DFT results

compound	symmetry	method	remark	mixing enthalpy with respect to P4/mmm KLaSn2O6 and P4/mmm KLaZr2O6 [meV atom⁻¹]
K2La2Zr3SnO12	I4mm	PBE	doubtful: the cell and its end members may not have kept one structure	-8.863